First-principles data

Compound & Symmetry & System & Theory & Remark & Classical capture barrier from the configuration-coordinate curves (electron capture at charge +2) [eV] \\
\hline
monoclinic HfO2 & P2_1/c & W-vacancy pair (W_Hf–V_Hf), N↑ − N↓ equivalent to 2 μB at q = +2 and 1 μB at q = +1 & HISS & the same atoms are lower as another defect; the pair isn't bound at some charges; from an extrapolated curve; such barriers missed their lab check, and real ones can be far lower & 1.82 \\